Calculated properties

[HSE06 ΔSCF on r2SCAN+rVV10 geometries] α-cristobalite SiO₂(101) surface with 4.9 single silanol groups per nm², C atom (in C4H13HfN2O; bonded to 3 H and N; C-N 1.45 Å) of the adsorbed product of the step O-Hf(C5H5)(NMe2)2* + H2O → O-Hf(NMe2)2(OH)* + CpH (earlier: HfCp(NMe2)3 binds at O-H and loses NMe2 as HNMe2), surface coverage 0.61 nm⁻² (remark: not checked against measurements; the product may have lower forms): C 1s BE shift with respect to C attached to 3 H and one N in the free CpHf(NMe2)3 molecule = 0.77 eV
[rev-vdW-DF2] splitting of adsorbed Si₃H₈ into adsorbed SiH₃SiHSiH₃ and one hydrogen adatom on the silicon-terminated (10-11) plane of hexagonal MoSi₂ (remark: this method missed its lab check; the saddle is mainly another motion than the bond's breaking): barrier height from the adsorbed reactant to the transition state = 0.19 eV, ETS relative to the gas-phase reactant = -0.33 eV
[a collision-limit estimate on PBE0-D3(BJ)] gas-phase reaction SbCl3(py) → SbCl3 + pyridine, py: pyridine (remark: not checked against measurements): log10 of an upper bound on the high-pressure rate constant in s⁻¹ at 200 °C = 12.4
[harmonic transition-state theory on optB88-vdW//rev-vdW-DF2] decomposition of adsorbed CNH₂ to adsorbed NH₂ and adsorbed atomic carbon on the Ru(0001) surface (remark: the same calculation in rev-vdW-DF2 missed its lab check on barriers): log10(kf/s⁻¹) at 200 °C = 0.0, log10(kf/s⁻¹) at 300 °C = 2.4, log10(kf/s⁻¹) at 400 °C = 4.1, log10 of the backward rate constant in site⁻¹ s⁻¹ at 300 °C and unit coverages = 0.8
[DFT-HSE06] HZO (HfZrO₄) (P2₁, monoclinic), Cr_Zr, ordered alloy (remark: a charge may not be stable; less sure for a partly filled d or f shell; the host's gap may be too narrow; this method missed its lab check): (2-/-) charge transition level above the VBM = 4.22 eV, (2-/-) charge transition level below the CBM = 1.53 eV
[RPBE//rev-vdW-DF2] adsorbed AlBrCl on Al/Sc-terminated Al₃Sc(111) (remark: the same calculation in rev-vdW-DF2 missed its lab check): ΔEf [Al(s), HBr(g), HCl(g), H₂(g) reference] = -2.73 eV
[r2SCAN ΔSCF on r2SCAN+rVV10 geometries] pristine Cu(111), Cl atom (bonded to 3 Cu of the surface; one of 3 alike) of reacted SnCl4 (split into Cl2Sn (on Cu) and 2 × Cl (on Cu)), surface coverage 1.14 nm⁻² (remark: not checked against measurements; other products may be lower): Cl 2p3/2 binding energy shift relative to Cl bonded to Sn in gas-phase SnCl₄ (work function of the adsorbate-free surface added) = -3.13 eV, Cl 2p3/2 initial-state shift vs. Sn-bound Cl in SnCl₄(g), adsorbate-free surface work function added = -0.26 eV, Cl 2p3/2 BE shift due to final-state effects, referenced to Cl bound to Sn in SnCl₄ vapor (WF of the adsorbate-free surface added to the BE) = -2.87 eV
[rev-vdW-DF2 with HSE06 band edges] hexagonal lanthanum oxide, Sn_La, μi = μi(pure element) for every species (remark: not checked against measurements): formation energy (EF = Eg/2) = 5.72 eV, ground-state defect charge for EF − EV = Eg/2 = 1 e